Calculated properties

Within r2SCAN, a Si vacancy near the interface of SiO2 on the polar faces of 4H-SiC (model 4) (1.3 Å into the 4H-SiC from interface 2, the C face, (000-1), of 4H-SiC against SiO2, at a site bonded to 4 C, Fermi level at the VBM of 4H-SiC, against Si) (remark: one site in one model; the defect moves or rebonds away from this site; includes a wider rearrangement of the stack; not converged with the cell's size; not checked against measurements) is found to have a ΔH_f (q = +1) of 1.73 eV.
the MoSSe/MoSSe bilayer (AbA BcB, bottom layer S-Mo-Se, top layer Se-Mo-S, both read upward) (ε_biaxial = +4%, registry given bottom first, anions in caps) was studied in HSE06 on r²SCAN+rVV10 geometries (remark: not checked against measurements), where its energy difference between the two topmost valence bands at K equals 54 meV and its average electrostatic potential at the top-layer atoms relative to the bottom-layer atoms equals -47.0 mV.
Within ωB97X-D3(BJ), gaseous Ru(NH2)2Cl2 is found to have a dipole moment of 5.42 D.
Within harmonic transition-state theory on rev-vdW-DF2, the reaction Ni(CH2CHCH2)(Cp)* → Ni(cyclo[CCHCHCHCH])(CH2CHCH2)* + H* on Ni-terminated δ-Ni2Si(100) (axes b < a < c) precovered with 2.9 N(CH3)2 per nm² (A = 1.05 nm²) (remark: this method missed its lab check on clean surfaces' barriers; the layer rearranges into a higher form than its reference, and a lower one may exist; may be too fast, as any rise to the separated fragments isn't counted) is found to have a log10 γ (reaction probability per gas-phase collision with the surface, no blocking by the layer, 300 °C) of -0.9.
a ferroelectric Pca2_1 Hf0.5Zr0.5O2(001) film sandwiched between N-terminated HfN(111) electrodes under short-circuit conditions (8 cation planes, ordered alloy model, HfN in the rock-salt structure strained to fit the film, abrupt interfaces with a single polar domain, P counted from cubic fluorite, plane numbering from the interface the polarization is directed away from) was studied in r²SCAN+rVV10 (remark: not checked against measurements; the electrode is strained by up to 5.3%; an electrode reconstructed), where its mean QTAIM charge of the cations in cation plane 7 equals 2.64 e and its mean QTAIM charge of the cations in cation plane 8 equals 2.54 e.
Within spin-polarized r²SCAN+rVV10 on geometries relaxed without spin, a wurtzite Al0.86B0.14N(0001) capacitor with N-terminated MoN(0001) electrodes under short-circuit boundary conditions (abrupt-interface single-domain slab with 8 cation planes, minority cations forming ordered zigzag chains, film lattice imposed in plane on NiAs-type MoN) (remark: the same calculation in HSE06 missed its lab check; the electrode is strained by up to 6.4%; an electrode reconstructed; sensitive to spin) is found to have an electron injection barrier at the electrode from which the polarization points away of 4.29 eV, an electron Schottky barrier height with polarization pointing toward the interface of 2.88 eV, a depth of the valence-band maximum below the electrode Fermi level (P away from the interface) of 0.68 eV and a Φ_p (P pointing toward the interface) of 2.09 eV.
Si on the Al site (Si(Al)) in α-Al2O3 in No. 167 (μ_tot(q = -1) = 0 μB, μ_tot(q = -2) = 1 μB) was studied in DD-r²SCAN + one-dimensional multiphonon theory with HSE06 coupling (remark: it has rearranged away from the named sites; such values missed their lab check badly, and real capture can be far faster), where its σ_n(T = 300 K) for direct multiphonon capture of an electron at a defect of charge -1 equals 2.9e-20 cm².
The reaction Bi (adatom) + As (top layer) → Bi (top layer) + As (adatom) (incorporation of an adatom) on clean GaAs(110) (1.35 nm² cell) was studied in r²SCAN+rVV10 (remark: not checked against measurements), where its E_inc (negative = favorable) equals 0.73 eV.
the reaction SiH3Br* → SiH3* + Br* on Si/Ti-terminated C54-TiSi2(131) (axes a < b < c) was studied in r²SCAN+rVV10//rev-vdW-DF2 (remark: not checked against measurements), where its reaction energy at infinite separation of the adsorbed species equals -1.26 eV.
a short-circuited capacitor of tetragonal P4mm PbZr0.5Ti0.5O3(001) with TiN(001) electrodes (16 cation planes thick, ending in (Zr,Ti)O2 below and PbO above, ordered alloy, rock-salt TiN strained to fit the film, abrupt single-domain model, polarized away from the top interface) was studied in TASK on r²SCAN+rVV10 geometries (remark: not checked against measurements; the electrode is strained by up to 5.5%; sensitive to spin; carriers spilled into the film in r2SCAN+rVV10, so barriers and fields reflect a pinned band edge, not the interface), where its out-of-plane internal field E_int in the film (positive if parallel to the polarization) equals -0.9 MV/cm.
Within rev-vdW-DF2, the band of the Co-C stretch of CH bonded to two C and Co (mixed with the skeletal bend at CH bonded to two C and Co; one mode per cell) at the reacting site after the step CoCp(CO)2 → Co(C5H5)(CO)* + CO* on clean Ru(0001) surface (simulation cell of 1.0 nm²) (remark: not checked against measurements; the product may have lower forms) is found to have an IR intensity per cell with the field normal to the surface of 0.1 km/mol.
Within HSE06 ΔSCF on r²SCAN+rVV10 geometries, a surface Ga atom (bonded to 3 O, and to N of the adsorbate; 1.1 Å below the adsorbate-free surface's top heavy atom) beside intact adsorbed SiH2(NHtBu)2 on amorphous InGaZnO4 surface with OH at an areal density of 6.9 nm⁻² (surface coverage 0.43 nm⁻²) (remark: its lab check passed, but had no case like this; one small patch, and a learned potential made the glass; the surface is metastable, as it has a lower form; its calibration, in a metal, may not carry over; a bond of the surface opens) is found to have a Ga 2p3/2 core-level binding energy (CLBE, from the surface's pre-adsorption vacuum level, aligned to one measured peak) of 1122.39 eV.
Within r²SCAN+rVV10 with PBEsol's Born charges and ε∞, Ca5Hf4O13 in Cmc21 (remark: not checked against measurements) is found to have a static k value (at 0 K) of 22.
a three-Ga-backed N dangling-bond trap near SiO2 on polar-face Al0.25Ga0.75N (0.9 Å into the Al0.25Ga0.75N from interface 2, the N face, (000-1), of Al0.25Ga0.75N against SiO2, total charge 0, reaction: N-H + H′2 → N-H′ + HH′) was studied in HISS + transition-state theory with a kT/h prefactor (remark: one path at one site in one model; not checked against measurements), where its log10 of the zero-point-energy-corrected forward reaction frequency in Hz (s⁻¹) at 125 °C equals -20.8, its log10 of the zero-point-energy-corrected forward reaction frequency in Hz (s⁻¹) at 400 °C equals -6.8, its log10 of the backward rate constant in s⁻¹, including ZPE correction, at 125 °C equals -20.8 and its log10 of the backward rate constant in s⁻¹, including ZPE correction, at 400 °C equals -6.8.
Within transition-state theory on r²SCAN+rVV10, a single Cr adatom at a type-A step edge (square microfacet) of Al(111) (remark: this method missed its lab check on barriers; only a scale, as the barrier is under 3 kT) is found to have a Γ_hop per path on the terrace at 25 °C of 1.2e+12 s⁻¹, a Γ_hop per path on the terrace at 100 °C of 1.3e+12 s⁻¹, a Γ_hop per path on the terrace at 250 °C of 1.5e+12 s⁻¹ and a Γ_hop per path on the terrace at 400 °C of 1.6e+12 s⁻¹.
Within B3LYP-D4/C-PCM with 12 explicit outer waters, the aqueous [Pb(C3H2O4)(OH)(H2O)4]⁻ ion (pentagonal pyramidal, singlet, ligand bound by 1 carboxyl O; ligand, in any protonation state: malonate) is found to have a mean lead–carboxyl oxygen bond length of 2.894 angstrom, an average lead–hydroxide bond distance of 2.272 angstrom, a mean bond length ⟨Pb–O_w⟩ of 2.711 angstrom, a hydrogen-bond number N_HB (donor: solute, acceptor: outer waters) of 5 and a number of hydrogen bonds donated to the solute by outer-shell water molecules of 8.
Within CCSD(T)//ωB97X-D3(BJ), the gas-phase dissociative electron attachment e⁻ + ZnMe2(SMe2) → ZnMe(SMe2)⁻ (as loosely held pieces) + CH3 (remark: not checked against measurements) is found to have an E_th (thermochemical, 0 K) of 2.35 eV.
perfect CsCl-structured RhAl (normal tension on (111) at 0 K, lateral lattice clamped, no shear, smallest repeating cell (slip-free)) was studied in r2SCAN, where its mean lateral stress at the highest normal stress, tension positive equals 20.5 GPa.
the reaction Ni(iPr-dad)2* → Ni(iPr-dad)* + iPr-dad* on Al/Ni-terminated NiAl(110) precovered with 21.9 Ni per nm² (1.64 nm² cell, iPr-dad: 1,4-diisopropyl-1,4-diazabutadiene) was studied in RPBE//rev-vdW-DF2 (remark: the barrier may be far too high, as the path may not begin at the reactant's lowest pose; may include the slab's own magnetism; the program warned about an electronic state; DFT didn't follow the whole path; it binds differently on the clean surface; the clean surface's value is doubtful), where its ΔE_TS relative to the clean surface (gas-phase reference for both) equals -0.43 eV.
a single Pt adatom on Cu(110) under 3% of biaxial compression was studied in RPBE (remark: the same calculation in r2SCAN+rVV10 missed its lab check on metal adatoms; the adatom is metastable, as it's lower once it enters or rearranges the surface), where its E_ad, free-atom reference (negative for exothermic adsorption) equals -4.763 eV.
an O vacancy near the interface of amorphous HfO2 on amorphous Al2O3 (4.1 Å into the amorphous Al2O3 from interface 1, at a site bonded to 3 Al) was studied in HSE06 (remark: one site in one model; a nearby site is lower; a lower state of another sort isn't counted; a lower structure may be missing; this method missed its lab check; includes rebonding), where its ΔQ (+2/0) equals 19.9 amu^½ Å.
The C-Y pair (C(O)–Y(Zr)) in baddeleyite (ZrO2) (charge +2, at a 3-fold site of O, C1 symmetry, atom: the defect's C, with 2 O, 2 Zr and 1 Y as neighbours) was studied in r2SCAN, where its highest single-atom vibrational wavenumber with all other atoms frozen equals 880 1/cm, its ν̃_E (intermediate-stiffness axis, all other atoms fixed) equals 768 1/cm and its lowest principal Einstein frequency of the atom with the rest of the lattice held fixed equals 452 1/cm.
Mg on Al's site next to N on O's site in rhombohedral LaAlO3 in R-3c (in its lowest form at each charge) was studied in HSE06 (remark: rough, as the host's stress is far from linear; not checked against measurements), where its variation in defect formation energy with Fermi level at the top of the valence band, charge state +2, isotropic volume change of -1.5% equals 336 meV, its variation in defect formation energy with Fermi level at the top of the valence band, charge state +2, isotropic volume change of +1.5% equals -339 meV, its ΔE_form (+2% biaxial strain, (001) plane, q = +2, E_F at VBM) equals -707 meV, its ΔE_form (-1% strain, uniaxial stress ∥ [100], q = +2, E_F at VBM, most stable orientation) equals 221 meV and its ΔE_form (+1% strain, uniaxial stress ∥ [100], q = +2, E_F at VBM, most stable orientation) equals -49 meV.
The reaction Zr(OiPr)4* + 4 H* (on O) → Zr vacancy holding 4 H + Zr(OiPr)4(g) at a top Zr atom (originally bonded to 6 O) on bare monoclinic ZrO2(-111) (1.33 nm² cell) was studied in ωB97M-V//r²SCAN+rVV10 (remark: not checked against measurements; a state may be metastable; the last uptake includes an O atom's return to its site), where its etch product desorption energy equals 4.62 eV.
Within r²SCAN with HSE06 band edges, Sb on P's site in InAl3P4 in P-43m (an ordered alloy, in the growth that favours it most, with chemical potentials relative to the elements of 0 eV for Sb and -0.26 eV for P) (remark: the defect may not keep this charge in a larger cell; not checked against measurements) is found to have a defect formation energy at the valence band maximum (q = +2) of 1.30 eV.
The band of the twist of NH2 bonded to Hf and Si (mixed with the rock of NH2 bonded to Hf and Si; one mode per cell) at the reacting site after the step N-Hf(NH2)(NEtMe)2* + NH3 → N-Hf(NH2)2(NEtMe)* + HNEtMe (earlier: Hf(NEtMe)4 binds at N-H and loses NEtMe as HNEtMe, then NH3 replaces the grafted group's NEtMe with NH2, releasing HNEtMe) on β-Si3N4(0001) covered with NH2 (6.0 nm⁻²) and NH (6.0 nm⁻²) (simulation cell of 1.5 nm²) was studied in PBEsol (remark: such values missed their lab check in r2SCAN+rVV10; the product may have lower forms), where its band position (harmonic approximation) equals 883 1/cm.
Within r2SCAN, a Ga atom (bonded to 4 O; 2.92 Å from the defect) at interstitial H (charge +1; as a hydroxyl; nearest metals Zn at 2.3 Å, In at 2.4 Å, Ga at 2.6 Å, In at 2.6 Å and Ga at 2.8 Å) in amorphous In-Ga-Zn-O (In:Ga:Zn = 1:2:1) (remark: such values missed their lab check; a learned potential made the glass) is found to have a ⁷¹Ga quadrupole coupling constant (C_Q) of 14.4 MHz and a quadrupolar asymmetry of 0.54.
Within TASK, V_Ga near the SiO2/(1-100)-oriented GaN interface (3.4 Å into the GaN from interface 2, site bonded to 4 N) (remark: one site in one model; the same calculation in HSE06 missed its lab check) is found to have a Fermi level position above the GaN VBM where the stable charge state changes between 0 and -1 of 1.01 eV, a Fermi level position above the GaN VBM where the stable charge state changes between -1 and -2 of 1.43 eV and a Fermi level position above the GaN VBM where the stable charge state changes between -2 and -3 of 2.04 eV.
the second transition state in the aqueous cleavage of the Ge-Ge bond of GeH(OH)2-GeH3 (a cluster model of germanium) by water (helped by NH3) (3 further explicit waters, etchant at 1 mol/L, associative path; at this point: Ge-Ge breaks) was studied in B3LYP-D4/C-PCM, where its d(Ge–Ge) for the bond to the leaving group equals 3.385 angstrom and its imaginary frequency magnitude equals 56 1/cm.
Within LC-ωPBE-D3(BJ)/SMD//B3LYP-D4, the aqueous cleavage of the Si-C bond of Si(OH)2-CH2 in the ring Si(OH)2CH2(SiH2CH2) (a cluster model of SiC or SiCO) by HF (3 additional explicit solvent waters, etchant standard state 1 mol/L, alternative (non-minimum) pathway, dissociative) (remark: this method missed its lab check; rough, as a constrained structure stands in for a saddle) is found to have an overall free-energy barrier ΔG‡ (25 °C, largest climb from the reactants or any earlier minimum) of 114.7 kJ mol⁻¹.
Within RPBE on r²SCAN geometries, substitutional boron on an tantalum site in a-Ru37Ta37N26 (average over sites) (remark: not checked against measurements; a learned potential made the glass; only 1 site gave a value; sites were chosen for an easy hop of the host's atom) is found to have an E_m (hop into adjacent Ta vacancy) of 0.35 eV.
the reaction Co(CO)3* → Co(CO)2* + CO* on Si-terminated CoSi2(111) precovered with 2.7 Co per nm² (1.12 nm² cell) was studied in r²SCAN+rVV10//rev-vdW-DF2 (remark: the same calculation in rev-vdW-DF2 missed its lab check on clean surfaces' barriers; may include the slab's own magnetism; the program warned about an electronic state), where its E_TS − E(separately adsorbed products) equals 0.25 eV.